Calculated properties

Calculations on AgAlP2S6 (C2) with rev-vdW-DF2 yield a volume of 20.3 Å³ per atom.
Calculations on the lithium palladium hydride LiPdH (P4/mmm, no. 123) with DFT-PBEsol yield a volume of 9.7 Å³ per atom.